First-principles data

TASK gives a Si vacancy near the interface of nitrided SiO2 on 4H-SiC(11-20) (d = 2.2 Å into 4H-SiC from interface 1) (remark: one site in one model; a nearby site is lower; a lower state of another sort isn't counted; the same calculation in HSE06 missed its lab check) a transition level above valence band of 4H-SiC (-2/-3) of 2.59 eV.